compound & system & theory & remark & result \\
\hline
gas-phase reaction TiF4(NMe3) → TiF4 + NMe3 & - & a collision-limit estimate on ωB97M-V//PBE0-D3(BJ) & not checked against measurements & log10 of an upper bound on the high-pressure rate constant in s⁻¹ at 200 °C 8.3; log10 of an upper bound on the high-pressure rate constant in s⁻¹ at 300 °C 10.0; log10 of an upper bound on the high-pressure rate constant in s⁻¹ at 400 °C 11.2 \\
bare (0001) surface of α-Al2O3 & reaction CCTBA → CO* + C11H10Co2O5* (dissociative adsorption), 1.37 nm² surface cell & RPBE//r2SCAN+rVV10 & not checked against measurements & product energy referenced to the separated reactants 2.52 eV; ΔE_rxn from the separated reactants to the product, at the most favourable site found 1.40 eV \\
amorphous In-Ga-Zn-O (In:Ga:Zn = 3:1:1) & O atom (bonded to 3 In and 1 Zn at 2.05 to 2.15 Å), defect-free, melt-quenched sample 1 & HSE06 on r2SCAN geometries & such values missed their lab check; a learned potential made the glass & ¹⁷O NMR quadrupolar coupling parameter C_Q 3.86 MHz \\
germanium-doped Hf0.25Zr0.75O2, monoclinic P21/c polymorph, 6.25% cation-site doping & no applied stress, one SQS realization with cell contents Zr23Hf7Ge2O64 & HSE & not checked against measurements & minimum pseudocubic lattice parameter 5.126 Å; intermediate edge length of the pseudocubic cell 5.139 Å; longest edge of the pseudocubic cell 5.347 Å \\
Cu2O(100) model of the Cu native oxide, with 5.6 bridging OH sites per nm² & H2O adsorbed on a full inhibitor layer of aniline (bound by aniline + OH* → C6H6N* + H2O; 4.2 per nm²), 1.43 nm² supercell & HSE06-D3(BJ)//r2SCAN+rVV10 & r2SCAN+rVV10 missed its lab check on layers' densities and losses & adsorption energy of the intact molecule, negative when bound -0.32 eV \\
reaction Mo(N(CH3)2)(NH)* → Mo(N(CH3)2)* + NH* on Mo/N-terminated β-Mo2N(001) & - & harmonic transition-state theory on r2SCAN+rVV10//rev-vdW-DF2 & the same calculation in rev-vdW-DF2 missed its lab check on barriers & 200 °C forward rate constant, log10(k/s⁻¹) -2.9; 300 °C forward rate constant, log10(k/s⁻¹) -0.1; 400 °C forward rate constant, log10(k/s⁻¹) 1.9; log10 kb (s⁻¹ per site, unit coverages) at 300 °C 7.4 \\
pristine Mo(110) & C atom (bonded to H, 2 C and Ru; one of 4 alike) of intact adsorbed (benzene)(1,3-cyclohexadiene)ruthenium, adsorbed at an areal density of 0.89/nm² & r2SCAN ΔSCF on r2SCAN+rVV10 geometries & not checked against measurements; partly dissociated, with a bond stretched by over 18% & core-level C 1s binding-energy shift (relative to C bonded to H, 2 C and Ru in gaseous Ru(C6H6)(chd), 1.43, 1.52 and 2.16 Å from its heavy neighbours, after adding the adsorbate-free surface's work function) -0.03 eV; initial-state part of the C 1s shift (relative to C bonded to H, 2 C and Ru in gaseous Ru(C6H6)(chd), 1.43, 1.52 and 2.16 Å from its heavy neighbours, after adding the adsorbate-free surface's work function) 2.17 eV; final-state (screening) part of the C 1s shift (relative to C bonded to H, 2 C and Ru in gaseous Ru(C6H6)(chd), 1.43, 1.52 and 2.16 Å from its heavy neighbours, after adding the adsorbate-free surface's work function) -2.20 eV \\
the reaction Ti(N(CH3)2)Cp(NH)* → TiCp(NH)* + N(CH3)2* on N/Ti-terminated TiN(100) & - & rev-vdW-DF2 & this method missed its lab check & energy barrier for the surface reaction from the adsorbed initial state 1.79 eV \\
ferroelectric orthorhombic hafnium dioxide & Mo replacing Hf, each chemical potential set to the energy per atom of the pure element & rev-vdW-DF2 with HSE06 band edges & not checked against measurements & formation energy with the Fermi level at midgap 5.85 eV; stable charge state q at midgap EF 0.00 e \\
gaseous Hf(NMe2)(OH) & name: (dimethylamido)(hydroxo)hafnium & ωB97M-V//ωB97X-D3(BJ) & - & ΔE_relax (cation, neutral geometry → cation geometry) -0.32 eV \\
Al(CH3CH(CH2)CH3)3 adsorbed on Al-terminated RuAl(100) & - & r2SCAN+rVV10//rev-vdW-DF2 & the same calculation in rev-vdW-DF2 missed its lab check on binding energies & harmonic Gibbs free energy of adsorption at 10 Pa and 200 °C -0.14 eV; harmonic Gibbs free energy of adsorption at 10 Pa and 300 °C 0.17 eV; harmonic Gibbs free energy of adsorption at 10 Pa and 400 °C 0.48 eV \\
β-nickel monoaluminide & Fe replacing Ni & GGA-PBEsol & not checked against measurements & formation energy change ΔE_form for a -1.5% hydrostatic change in cell volume -10 meV; formation energy change ΔE_form for a +1.5% hydrostatic change in cell volume 10 meV; E_f(ε) − E_f(0) for biaxial strain ε = -2% in the (001) plane -4 meV; E_f(ε) − E_f(0) for biaxial strain ε = +2% in the (001) plane 4 meV; formation energy relative to the unstrained crystal at -1% strain under [100] uniaxial stress -1 meV; formation energy relative to the unstrained crystal at +1% strain under [100] uniaxial stress 2 meV \\
F/AlN(10-10) (single adatom, bare surface) & - & transition-state theory on r2SCAN+rVV10 & this method missed its lab check on barriers & hopping rate per path in the second easiest direction at 25 °C 1.5e-40 s⁻¹; hopping rate per path in the second easiest direction at 100 °C 7.3e-30 s⁻¹; hopping rate per path in the second easiest direction at 250 °C 1.2e-17 s⁻¹; hopping rate per path in the second easiest direction at 400 °C 7e-11 s⁻¹ \\
reaction Ru(EtCp)2* → Ru(cyclo[C(CHCH3)CHCHCHCH])(EtCp)* + H* on Ru(0001) precovered with 3.8 NH per nm² & surface cell area 1.59 nm² & harmonic transition-state theory on optB88-vdW//rev-vdW-DF2 & the same calculation in rev-vdW-DF2 missed its lab check on clean surfaces' barriers; may be too fast, as any rise to the separated fragments isn't counted & 200 °C forward rate constant, log10(k/s⁻¹) 5.8; 300 °C forward rate constant, log10(k/s⁻¹) 7.0; 400 °C forward rate constant, log10(k/s⁻¹) 7.9 \\
gas-phase dissociation C6F14 → n-C4F9 + C2F5 & parent molecule: perfluorohexane & PBE0-D3(BJ)//ωB97X-D3(BJ) & not checked against measurements & bond dissociation energy at 0 K 3.35 eV \\
amorphous In-Ga-Zn-O (In:Ga:Zn = 1:3:2) & O atom (of a hydroxyl; neighbours Ga at 1.92 Å (which has 5 O), In at 2.18 Å (5 O); H at 0.980 Å; 0.98 Å from the defect) at interstitial H (charge +1; as a hydroxyl; nearest metals Ga at 2.5 Å, In at 2.6 Å, Zn at 2.7 Å, Ga at 2.9 Å and Ga at 3.3 Å) & r²SCAN & such values missed their lab check; a learned potential made the glass & ¹⁷O NMR quadrupolar coupling parameter C_Q 6.71 MHz; asymmetry parameter of the nuclear quadrupole interaction 0.79 \\